Computed values

compound	symmetry	system	method	remark	result
clean Ru(0001)	-	reaction C5HF6O2* + H2 → Hhfac + H* at a full inhibitor layer of hexafluoroacetylacetone (enol) (bound by Hhfac → C5HO2F6* + ½ H2; 2.5 per nm²), 1.57 nm² cell	r2SCAN+rVV10	this method missed its lab check on layers' densities and losses	transition-state energy (relative to the separated reactants) 0.17 eV; reaction energy (from the separated reactants to the adsorbed products) -0.70 eV; reaction energy (from the separated reactants to the separated products) 1.77 eV; desorption energy of the gaseous product 2.47 eV
the reaction SiIN(CH3)2* → N(CH3)2* + SiI* on Si-terminated TiSi(210) (axes b < c < a)	-	-	RPBE//rev-vdW-DF2	-	activation barrier from the adsorbed reactant 0.80 eV
HfZrO4	Pc	Al on Zr's site next to a vacancy of O, polar orthorhombic phase, Hf and Zr in alternate (001) planes, charge +2, spin 1/2, on the O site with 2 Hf and 2 Zr at a mean 2.19 Å, about C1 symmetry, nucleus: Hf with 6 O at 2.00 to 2.21 Å, 3.26 Å from the atom with the most spin	HSE06	-	net spin on the atom (in its Voronoi cell) -0.004 electrons; net d spin on the atom (in its PAW sphere) -0.003 electrons
gaseous CF3CHFCF2	-	-	ωB97M-V//ωB97X-D3(BJ)	not checked against measurements	adiabatic electron affinity (the anion is rearranged) 2.89 eV
hafnon (HfSiO4)	-	vacant Si site, charge -2, spin 1, about C2 symmetry, nucleus: Hf with 8 O at 2.05 to 2.27 Å, 2.05 Å from the atom with the most spin, mean of 2 alike	r2SCAN on HSE06 geometries	this charge is never the stable one	net spin on the atom (in its Voronoi cell) -0.004 electrons
formation of MoH(NH2)Cl4 from MoCl4 and NH3 by gas-phase oxidative addition	-	-	transition-state theory with Eckart tunneling on r2SCAN-D4//ωB97X-D3(BJ)	the same calculation in ωB97M-V missed its lab check on rates; needs a change of spin, so may be far slower; may be far slower at low pressure	log10 of the rate constant in cm³ molecule⁻¹ s⁻¹ (100 °C, singlet path, high-pressure limit) -33.7; log10 of the rate constant in cm³ molecule⁻¹ s⁻¹ (200 °C, singlet path, high-pressure limit) -29.5; log10 of the rate constant in cm³ molecule⁻¹ s⁻¹ (300 °C, singlet path, high-pressure limit) -26.7; log10 of the rate constant in cm³ molecule⁻¹ s⁻¹ (400 °C, singlet path, high-pressure limit) -24.7
gaseous P(iPr)Cl2	-	name: dichloro(isopropyl)phosphine	binary-encounter-Bethe (BEB) theory on Hartree-Fock orbitals with an ωB97M-V threshold	not checked against measurements	total electron-impact ionization cross section at 70 eV 17.1 Å²; total electron-impact ionization cross section at 100 eV 16.5 Å²; total electron-impact ionization cross section at 200 eV 12.8 Å²; total electron-impact ionization cross section at 500 eV 7.39 Å²; total electron-impact ionization cross section at 1000 eV 4.44 Å²
polar orthorhombic (Pca21) Hf0.5Zr0.5O2 with Gd on 6.25% of the cation sites and compensating vacancies on 1.56% of the O sites	-	(111) film at +1% biaxial strain, one quasi-random Hf15Zr15Gd2O63 cell, single domain, axis 1 the long one and 3 along the polarization as counted from fluorite	GGA-PBEsol	not checked against measurements	elastic constant C44 77 GPa; elastic constant C55 68 GPa; elastic constant C66 104 GPa
hydroxylated (0001) surface of wurtzite ZnO with 5.6 bridging OH groups per nm²	-	Cl atom (bonded to Mo, and to Zn of the surface; Cl-Mo 2.69 Å, Cl-surface Zn 2.34 Å) of intact adsorbed MoO2Cl2, coverage 0.92 per nm²	PBEsol ΔSCF on r2SCAN+rVV10 geometries	not checked against measurements; the slab has an unscreened polarization field; partly dissociated, with a bond stretched by over 18%; a bond of the surface opens	core-level Cl 2p3/2 binding-energy shift (relative to Cl bonded to Mo in gaseous MoO2Cl2) -4.61 eV
pseudomorphic Pt film on Fe(100)	-	-	rev-vdW-DF2	the same calculation in r2SCAN+rVV10 missed its lab check on wetting; the program warned about an electronic state	binding energy per atom of the first monolayer against free atoms (positive if bound) 6.61 eV
complex formation in water (H2O2 + [WO(O2)2(OH)2]²⁻ → [WO(O2)3]²⁻ + 2 H2O)	-	ligand, in any protonation state: peroxide	ωB97M-V/SMD//B3LYP-D4 with 12 explicit outer waters plus a DLPNO-CCSD(T) correction found without them	not checked against measurements, and ωB97M-V/SMD's mean absolute error on binding constants is 1.8 log units	log10 of the equilibrium constant at 25 °C 6.4
second transition state in the aqueous cleavage of the Ga-O bond of Ga(OH)2(H2O)-OSn(OH)3 (a cluster model of an oxide of In, Ga, Zn or Sn, such as IGZO or ITO) by F⁻	-	3 further explicit waters, etchant at 1 mol/L, a path on which the metal first binds the new group; at this point: Ga-O breaks	ωB97M-V/SMD//B3LYP-D4	-	Ga-O Wiberg bond order (bond to the leaving group) 0.07; intrinsic atomic orbital charge on the central Ga 1.38 e; intrinsic atomic orbital charge on the leaving O -0.92 e
dissociation of adsorbed CH3O into adsorbed HCHO and H on Mo(111)	-	-	r2SCAN+rVV10//rev-vdW-DF2	not checked against measurements	reaction energy (each species adsorbed separately) -0.19 eV
reaction Rh(Me-amd)(CO)2(g) + 4 H2O(g) → Rh(s) + 2 CO2(g) + 2 HCN(g) + 2 CO(g) + 15/2 H2(g)	-	Me-amd: N,N'-dimethylacetamidinate	ωB97M(2) with measured sublimation enthalpies	the same calculation in ωB97M-V missed its lab check	reaction enthalpy at 298 K 4.91 eV
the aqueous cleavage of the Y-O bond of Y(OH)F(H2O)-OY(OH)2(H2O) (a cluster model of Y2O3) by water	-	3 further explicit waters, in pure water, hydrolysis	ωB97M-V/SMD//B3LYP-D4	this method missed its lab check; includes the metal's uptake of water; the metal may hold too few waters; forms with a further bridge, which can be much lower, were left out	electronic energy of the reactant complex relative to the separated reactants -139.6 kJ/mol; electronic energy of the transition state relative to the separated reactants (Y-O breaks) -100.0 kJ/mol; electronic energy of the product complex relative to the separated reactants -112.6 kJ/mol
Y-doped wurtzite GaN with Y on 33.3% of cation sites	-	(0001) film at -2% biaxial strain, one quasi-random Ga32Y16N48 cell	r2SCAN+rVV10	this method missed its lab check	optical permittivity perpendicular to c 5.98; optical permittivity along c 6.06
gas-phase dissociative ionization e⁻ + AlMe(OMe)2 → AlMe(OMe) + OCH3⁺ (rearranged) + 2 e⁻	-	-	PBE0-D3(BJ)//ωB97X-D3(BJ)	not checked against measurements	thermochemical threshold energy at 0 K 11.99 eV
gaseous TaOCl2	-	name: dichlorooxotantalum	PBE0-D3(BJ)//ωB97X-D3(BJ)	not checked against measurements	vertical ionization energy 9.17 eV; adiabatic ionization energy 8.65 eV; vertical electron affinity 1.75 eV; adiabatic electron affinity 1.78 eV; anion vertical detachment energy 1.89 eV
single Pt atom adsorbed on Al(111)	-	-	transition-state theory on r2SCAN+rVV10	this method missed its lab check on barriers	rate per path of hopping in the easiest direction (25 °C) 5.7e+10 s⁻¹; rate per path of hopping in the easiest direction (100 °C) 1.2e+11 s⁻¹
V_O in Pt(111)/a-HfO2/Pt(111)	-	3.5 Å from the electrode's outer plane at interface 1, in the amorphous HfO2, at a site bonded to 3 Hf, 9.9×10¹³ per cm²	r²SCAN	one site in one model; includes another atom's leaving its site; not checked against measurements	formation energy at the electrode's Fermi level (against O2 molecules) 1.61 eV; scavenging energy to move this site's O into the electrode (negative if favourable) (between the electrode's inner atoms) 2.63 eV
indium gallium oxide (amorphous, 1 In per 2 Ga)	-	O atom (bonded to 1 In and 2 Ga; 3.20 Å from the defect) at interstitial H (charge -1; as a hydroxyl; nearest metals In at 2.4 Å, In at 2.7 Å, In at 2.7 Å, In at 2.8 Å and In at 3.0 Å)	LAK on r2SCAN geometries	such values missed their lab check; a learned potential made the glass; it may ionize in a larger cell; metals trap two of the electrons, and in HSE06 such forms are almost never as stable as charge +1; includes a lasting rearrangement of the glass	quadrupole coupling C_Q of ¹⁷O 4.33 MHz
acetone adsorbed on amorphous SiO2 with 4.1 F per nm²	-	coverage 0.69 per nm², reacted: its O on 1 Si, 1 of its C on 1 O, inserted into a surface bond, and in the surface 1 Si-O bond opened	r2SCAN+rVV10	not checked against measurements; one small patch, and a learned potential made the glass; the surface is metastable, as it has a lower form; other products may be lower	reactive adsorption energy from the gas (negative if exothermic) -1.00 eV
the Σ3 (771)/(113)[1-10] asymmetric tilt grain boundary in rock-salt TiN	-	-	r²SCAN	not checked against measurements	grain boundary energy 1.62 J/m²; excess volume per area 0.40 Å
clean p(2×2)-reconstructed Si(100) surface with asymmetric dimers	-	band of the rock of CH3 bonded to Si (mixed with the antisymmetric Si-C stretch of CH3 bonded to Si; the 2nd highest in wavenumber of 3 such; 2 modes per cell) at the reacting site after the step SiMe3Cl → SiMe3* + Cl*, 1.2 nm² cell	GGA-PBEsol	the product may have lower forms	harmonic wavenumber (intensity-weighted mean) 719 cm-1